Substitutional Sn on the Zn site next to interstitial H in zincite (ZnO) (charge +1, Cs symmetry, atom: the defect's H, with 1 O as neighbours) was studied in r²SCAN, where its H...O separation to the closest acceptor toward which the O-H bond is directed equals 2.09 Å, its O···O separation in the O–H···O contact with the nearest acceptor that the bond faces equals 2.65 Å and its O-H···O angle to the nearest acceptor that the O-H bond points toward equals 115 degrees.